{"compound": "hexagonal CuHf₄N₂S", "space_group": "P6̄m2, #187", "method": "HISS", "calculated band gap E_g [eV]": 0.00}
{"compound": "orthorhombic Mo₂CoB₂ (molybdenum cobalt boride)", "space_group": "Immm, #71", "system": "under biaxial strain of +1% in the (001) plane", "method": "HSE06", "N(E) within ~0.2 eV of E_F [states/eV per atom]": 0.407, "elastic strain energy [meV atom⁻¹]": 4.247, "average of the two in-plane principal stresses (tension taken as positive) [GPa]": 6.710}
{"compound": "RbK4AuAs2", "space_group": "R-3m", "method": "vdW-DF-cx", "V/N [Å³ per atom]": 32.2}
{"compound": "ThCr2Si2-type Rh₂SrAs₂", "method": "BLYP", "N(E) within ~0.2 eV of E_F [states/eV per atom]": 1.033}
{"compound": "rhombohedral ordered In₀.₂Ga₀.₈Sb", "space_group": "R3m, #160", "system": "under biaxial strain of +2.4% in the (0001) plane", "method": "SG4", "calculated band gap E_g [eV]": 0.00}
{"compound": "monoclinic ScYNa₂Se₃S", "space_group": "Pm, #6", "method": "r²SCAN", "V/N [Å³ per atom]": 23.6}
{"compound": "cubic Zr₆PdSb (zirconium palladium antimonide)", "space_group": "Pm3̄, #200", "system": "at the lattice parameters of Ti₆PdSb", "method": "LDA", "remark": "doubtful", "N(E) within ~0.2 eV of E_F [states/eV per atom]": 0.540}
{"compound": "hexagonal AuZn₅ intermetallic", "space_group": "P6̄2m, #189", "system": "under biaxial strain of -1.5% in the (0001) plane", "method": "r²SCAN", "V/N [Å³ per atom]": 14.3}